Computed values

Task: estimate the WC result for CsNaHgTe2 (I-4m2).
Answer: softest optical mode frequency at q = 0 (negative if unstable) 44.31 cm^-1

Q: What does TASK give for ScGa2N3 (Imm2)?
A: The average electron effective mass is 0.34 mₑ.